Simulation summary

wurtzite GaN [P6₃mc], B replacing Ga (B_Ga), charge 0, C3v symmetry by PBEsol at r2SCAN's lattice -> ⟨d(B–N)⟩ over 4 N neighbors of the defect B 1.662 Å